Simulation summary

[r²SCAN+rVV10] C16H14CoN2O5 (P-1, No. 2): effective mass of electrons = 8.30 m_0
[r2SCAN meta-GGA] EuO4Ru (Pbcn, No. 60): effective mass of electrons = 8.10 m_0
[r²SCAN+U] Cl8Li5Mn (Cmmm, No. 65): effective mass of electrons = 5.50 m_0
[r2SCAN meta-GGA] Ge4P4Ru (P1, No. 1): effective mass of electrons = 0.30 m_0